Simulation summary

hydroxylated α-cristobalite SiO2(101) (single silanols, 4.9 OH/nm²), band of the wag of CH2 bonded to C and Mo (mixed with the rock of CH3 bonded to C; one mode per cell) at the reacting site after the step O-MoCl4* + BEt3 → O-MoEtCl3* + BEt2Cl (earlier: MoCl5 binds at O-H and loses Cl as HCl), A_cell = 1.6 nm² by DFT (PBEsol) (remark: such values missed their lab check in r2SCAN+rVV10; the product may have lower forms) → harmonic frequency 1095 cm⁻¹